Computed values

CoPt (space group I41/amd)
functional: DFT-r2SCAN
field gradient Vzz (Pt): -2.86 ×10²¹ V/m²
field gradient's asymmetry (Pt): 0.00

tetragonal AuCs5I4 (space group I4/m)
functional: r2SCAN+rVV10
field gradient Vzz (Au): -0.47 ×10²¹ V/m²
field gradient's asymmetry (Au): 0.00
quadrupole coupling size (Au): 6.21 MHz
highest NQR line (Au): 3.10 MHz

Ta2RhPt (space group I4/mmm)
functional: DFT-r2SCAN
field gradient Vzz (Pt): -7.20 ×10²¹ V/m²
field gradient's asymmetry (Pt): 0.00

trigonal Zn2Au2MgSc (space group P-3m1)
functional: DFT-r2SCAN
field gradient Vzz (Au): 29.4 ×10²¹ V/m²
field gradient's asymmetry (Au): 0.00
quadrupole coupling size (Au): 389 MHz
highest NQR line (Au): 194 MHz

monoclinic AuSrNaSe2 (space group P2/c)
functional: r2SCAN+rVV10
field gradient Vzz (Au): -50.6 ×10²¹ V/m²
field gradient's asymmetry (Au): 0.06
quadrupole coupling size (Au): 669 MHz
highest NQR line (Au): 335 MHz

trigonal V2AuAgS4 (space group P-3m1)
functional: DFT-r2SCAN
field gradient Vzz (Au): -39.3 ×10²¹ V/m²
field gradient's asymmetry (Au): 0.01
quadrupole coupling size (Au): 520 MHz
highest NQR line (Au): 260 MHz

Hf2TiNiIr2Al3 (space group Amm2)
functional: DFT-r2SCAN
field gradient Vzz (Hf): 18.2 ×10²¹ V/m²
field gradient's asymmetry (Hf): 0.28
quadrupole coupling size (Hf): 1485 MHz
highest NQR line (Hf): 316 MHz

HfAu4Zn2 (space group R-3m)
functional: DFT-r2SCAN
field gradient Vzz (Hf): -15.5 ×10²¹ V/m²
quadrupole coupling size (Hf): 1265 MHz
highest NQR line (Hf): 271 MHz

orthorhombic PtNiMo (space group Imm2)
functional: DFT-r2SCAN
field gradient Vzz (Mo): 1.17 ×10²¹ V/m²
field gradient's asymmetry (Mo): 0.17
quadrupole coupling size (Mo): 0.624 MHz
highest NQR line (Mo): 0.186 MHz

orthorhombic Bi3PtBa (space group Pmn2_1)
functional: r2SCAN+rVV10
field gradient Vzz (Pt): -6.92 ×10²¹ V/m²
field gradient's asymmetry (Pt): 0.25

Y3Ir2Ga (space group P4/mmm)
functional: DFT-r2SCAN
field gradient Vzz (Ir): -4.98 ×10²¹ V/m²
field gradient's asymmetry (Ir): 0.00
quadrupole coupling size (Ir): 98.2 MHz
highest NQR line (Ir): 49.1 MHz

orthorhombic Ga2AuMgLa (space group Imm2)
functional: DFT-r2SCAN
field gradient Vzz (Au): 14.3 ×10²¹ V/m²
field gradient's asymmetry (Au): 0.07
quadrupole coupling size (Au): 189 MHz
highest NQR line (Au): 94.5 MHz

hexagonal In3Pt2Y (space group P6/mmm)
functional: DFT-r2SCAN
field gradient Vzz (Pt): -2.99 ×10²¹ V/m²
field gradient's asymmetry (Pt): 0.00

hexagonal Cu3Pt2Y (space group P6/mmm)
functional: DFT-r2SCAN
field gradient Vzz (Pt): -10.5 ×10²¹ V/m²
field gradient's asymmetry (Pt): 0.00

hexagonal Zn3Au3Cu2 (space group P-62m)
functional: DFT-r2SCAN
field gradient Vzz (Au): 18.7 ×10²¹ V/m²
field gradient's asymmetry (Au): 0.58

rhombohedral Mn3HgO7 (space group R-3)
functional: r2SCAN+U
field gradient Vzz (Hg): -26.5 ×10²¹ V/m²
field gradient's asymmetry (Hg): 0.00
quadrupole coupling size (Hg): 248 MHz
highest NQR line (Hg): 124 MHz
field gradient Vzz (Mn): 1.73 ×10²¹ V/m²

tetragonal Cu6PtPd (space group P4/mmm)
functional: DFT-r2SCAN
field gradient Vzz (Pt): -0.41 ×10²¹ V/m²
field gradient's asymmetry (Pt): 0.00

Ca6AuZn5 (space group Cmmm)
functional: DFT-r2SCAN
field gradient Vzz (Au): -3.60 ×10²¹ V/m²
field gradient's asymmetry (Au): 0.24
quadrupole coupling size (Au): 47.6 MHz
highest NQR line (Au): 24.0 MHz

tetragonal Ga5IrSc2 (space group I4/mmm)
functional: DFT-r2SCAN
field gradient Vzz (Ir): 3.34 ×10²¹ V/m²
field gradient's asymmetry (Ir): 0.00

tetragonal AuIr3Sr2Ge4 (space group P-4m2)
functional: DFT-r2SCAN
field gradient Vzz (Au): 17.5 ×10²¹ V/m²
field gradient's asymmetry (Au): 0.00

PtAu3Bi6 (space group P21/c)
functional: r2SCAN+rVV10
field gradient Vzz (Pt): -7.42 ×10²¹ V/m²
field gradient's asymmetry (Pt): 0.72

orthorhombic AuMg2Ge (space group Pmmn)
functional: DFT-r2SCAN
field gradient Vzz (Au): 0.84 ×10²¹ V/m²
field gradient's asymmetry (Au): 0.07

tetragonal CuPt2Mg (space group I4/mmm)
functional: DFT-r2SCAN
field gradient Vzz (Pt): 17.0 ×10²¹ V/m²
field gradient's asymmetry (Pt): 0.00

cubic Pb2Hg4O19N6 (space group Fd-3m)
functional: DFT-r2SCAN
field gradient Vzz (N): -0.32 ×10²¹ V/m²
field gradient's asymmetry (N): 0.79
quadrupole coupling size (N): 0.158 MHz
highest NQR line (N): 0.149 MHz